compound & symmetry & case & method & result \\
\hline
Pt$_{3}$PdFe$_{3}$ & R3 & on the lattice of Co3PdFe3 & LDA & D(E) averaged from about 0.2 eV below to about 0.2 eV above E$_{F}$ 1.564 states/eV per atom; spin polarization near the Fermi level 17.31 %; largest single-site spin moment (m$_{max}$) 1.767 Bohr magnetons \\
GeGa$_{2}$Te$_{4}$ & R3m & +1.6% biaxial strain in the (0001) plane & LDA & D(E) averaged from about 0.2 eV below to about 0.2 eV above E$_{F}$ 0.299 states/eV per atom; strain-induced change in total energy 4.273 meV atom⁻¹; average in-plane stress (tensile positive) 1.477 GPa \\